Calculations on B2 MgY (Pm-3m) with WC yield a computed VBM–CBM gap of 0.00 eV.

With HSEsol, we obtain for CoPtPd2 (I-4m2) a DOS within ~0.2 eV of EF of 0.691 states/eV per atom, a spin polarisation near the Fermi level of -50.14 % and a maximum site-projected spin moment of 2.543 Bohr magnetons.

With DFT-r2SCAN, we obtain for RbMgAuTe2 (I-4m2) a volume of 31.3 A^3/atom.

With DFT (LDA), we obtain for MgZn3S3Te (P3m1) (under +2.25% shear between [0001] and [1-100]) a computed VBM–CBM gap of 0.38 eV.